Computed values

(101) surface of α-cristobalite SiO2 with 4.9 Q³ silanols/nm², band of the S-H stretch of SH bonded to Hf (one mode per cell) at the reacting site after the step O-Hf(OMe)3* + H2S → O-Hf(OMe)2(SH)* + MeOH (earlier: Hf(OMe)4 monomer binds at O-H and loses OMe as MeOH), 1.6 nm² supercell by DFT (PBEsol) (remark: not checked against measurements; the product may have lower forms; rough, from few k-points) -> infrared intensity (per cell, summed over both in-plane directions) 1.0 km/mol